DFT results

1. gaseous Ti(NH2)2(NMe2)2: PBE0-D3(BJ) total dipole moment 0.41 D, HOMO eigenvalue -6.05 eV, calculated HOMO/LUMO gap, ΔEH-L 5.61 eV, zero-point vibrational energy (ZPVE) 558.6 kJ mol⁻¹, S°_298 506 J/(mol K), calculated harmonic wavenumber of the strongest IR absorption band 2970 cm^-1
2. β-silicon nitride, interstitial carbon atom, net spin moment: 1 μB for charge -1, 0 μB for charge -2, metastable defect configuration for charge -1: DD-r2SCAN + one-dimensional multiphonon theory with HSE06 coupling (remark: from an extrapolated curve; other routes probably dominate; near or past the s-wave limit, so it only shows fast capture; depends on where the coupling is taken; such values missed their lab check badly, and real capture can be far faster) direct multiphonon hole capture cross-section at 300 K, charge state -2 1.6e-19 cm²
3. dissociative electron capture by gaseous RuI3 to give RuI2⁻ and atomic iodine: PBE0-D3(BJ)//ωB97X-D3(BJ) (remark: not checked against measurements) 0 K thermochemical limit for the reaction -1.12 eV
4. Si0.5Ge0.5(100), with OH on each dimer's Si and H on its Ge, on alternate sides of the row, reaction Ge-H* + SiMe3(NMe2) → Ge-SiMe3* + HNMe2 (SiMe3(NMe2) = (dimethylamino)trimethylsilane), supercell area of 1.22 nm²: r2SCAN+rVV10 (remark: this method missed its lab check on barriers; one random arrangement of the alloy) reaction barrier from the adsorbed state 1.19 eV, ΔETS (vs. separated reactants) 0.32 eV